Computed values

rev-vdW-DF2 predicts that CH3 on Si-terminated tetragonal WSi2(112) with 16.9 preadsorbed F atoms per nm² (1.24 nm² cell) (remark: the surface itself rearranges; the layer has a lower arrangement that the search missed; may include a further rebuilding of the surface) has a nearest-neighbour C_ads–Si_surf distance of 1.85 angstrom and a r(C–H) within the adsorbate of 1.10 angstrom.